DFT results

Within r²SCAN+rVV10, HfZrMn2Rh2Ge2 in P-4m2 (remark: doubtful: it includes the strain energy of another functional's geometry) is found to have an alloy formation enthalpy from the F-43m parent compounds ZrMnRhGe and HfMnRhGe of -0.265 meV atom⁻¹.